Calculated properties

tetragonal barium gadolinium copper oxide (Ba2GdCu3O6) in P4/mmm by DFT-r2SCAN => heat of formation -2.11 eV/atom
monoclinic potassium calcium lead oxide (K2CaPbO4) in C2/m by DFT-r2SCAN => heat of formation -1.87 eV/atom